Calculated properties

We ran derived from a search for surface states (r2SCAN) on MoMg3N4 [Pmn21, No. 31] (remark: may differ on a face or cut of like energy) and found that its semi-local surface gap normalised to the bulk value, Eg,surf/Eg,bulk is 86 %.

When fergusonite NbLaO4 is calculated with derived from a search for surface states (r2SCAN), the semi-local surface gap normalised to the bulk value, Eg,surf/Eg,bulk is 99 %.

We ran derived from a search for surface states (r2SCAN) on Pb6SiO8 [F-43m, No. 216] (remark: the crystal distorts in a learned potential) and found that its semi-local surface gap normalised to the bulk value, Eg,surf/Eg,bulk is 97 %.

We ran derived from a search for surface states (r2SCAN) on NbBi3O7 [C2221, No. 20] (remark: may differ on a face or cut of like energy) and found that its semi-local surface gap normalised to the bulk value, Eg,surf/Eg,bulk is 98 %.

We ran derived from a search for surface states (r2SCAN) on calcite-type AlBO3 and found that its semi-local surface gap normalised to the bulk value, Eg,surf/Eg,bulk is 86 %.

We ran derived from a search for surface states (r2SCAN+rVV10) on InSbTe [Pnma, No. 62] and found that its semi-local surface gap normalised to the bulk value, Eg,surf/Eg,bulk is 100 %.

When BeZnSi2N4 [Pc, No. 7] is calculated with derived from a search for surface states (r2SCAN) (remark: may differ on a face or cut of like energy), the semi-local surface gap normalised to the bulk value, Eg,surf/Eg,bulk is 54 %.

We ran derived from a search for surface states (r2SCAN) on wurtzite GaAs [P63mc, No. 186] (remark: may differ on a face or cut of like energy) and found that its semi-local surface gap normalised to the bulk value, Eg,surf/Eg,bulk is 100 %.